Formula	Space group	Method	Remark	Calculated binding energy of the exciton associated with the optical gap [eV]
BiAlO$_3$	Cm, no. 8	the Wannier-Mott model (on r2SCAN's masses and permittivity)	by the Wannier-Mott model	0.12
LaNb3O6	R32	the Wannier-Mott model (on r2SCAN's masses and permittivity)	by the Wannier-Mott model	0.11
Rb$_5$NaSe$_3$	Amm2, no. 38	the Wannier-Mott model (on r2SCAN's masses and permittivity)	-	0.24
BaGeN$_2$	Cmce, no. 64	the Wannier-Mott model (on r2SCAN's masses and permittivity)	by the Wannier-Mott model	0.13
BaCaAsH	P$\bar{6}$m2, no. 187	the Wannier-Mott model (on r2SCAN's masses and permittivity)	-	0.07
zinc-blende CdS	-	the Wannier-Mott model (on r2SCAN's masses and permittivity)	-	0.05
BaZrN$_2$	P4/nmm, no. 129	the Wannier-Mott model (on r2SCAN's masses and permittivity)	-	0.06